According to HSE, substitutional zinc on the boron site in zinc blende BN (charge +1, spin 1, about C3v symmetry, nucleus: B with 4 N at 1.56 to 1.57 Å, 2.8 Å from the atom with the most spin, mean of 3 alike) (remark: in a test radical the isotropic part was over 25% off the all-electron value) has a ¹¹B isotropic HFCC of -2.00 MHz and an A_dip(¹¹B) (A∥ = A_iso + 2A_dip) of 0.26 MHz. At the HSE level, a boron–lithium defect pair (B_Al–Li_Al) in AlN (charge 0, spin 1, about C1 symmetry, nucleus: B with 4 N at 1.61 to 1.66 Å, part of the defect, 1.61 Å from the atom with the most spin) (remark: in a test radical the isotropic part was over 25% off the all-electron value) shows a ¹¹B isotropic HFCC of -11.4 MHz and an A_dip(¹¹B) (A∥ = A_iso + 2A_dip) of 1.19 MHz. At the HSE level, a boron–scandium defect pair (B_Mg–Sc_Mg) in MgO (charge -1, spin 1/2, about Cs symmetry, nucleus: B with 1 O at 1.37 Å, 2 Mg at 2.33 Å and 1 Sc at 2.38 Å, part of the defect and with the most spin) (remark: in a test radical the isotropic part was over 25% off the all-electron value) shows a ¹¹B isotropic HFCC of 247 MHz and an A_dip(¹¹B) (A∥ = A_iso + 2A_dip) of 37.2 MHz. At the PBEsol on HSE06 geometries level, a boron–magnesium defect pair (B_Si–Mg_Si) in 4H-SiC (4H polytype, charge 0, spin 3/2, on the quasi-cubic site of Si and the quasi-cubic site of Si, about C1 symmetry, nucleus: B with 4 C at 1.67 to 1.77 Å, part of the defect, 1.67 Å from the atom with the most spin) (remark: the ground state is unsure) shows a ¹¹B isotropic HFCC of -5.02 MHz, an A_dip(¹¹B) (A∥ = A_iso + 2A_dip) of 0.59 MHz and a Voronoi atomic spin population ρ of 0.015 electrons.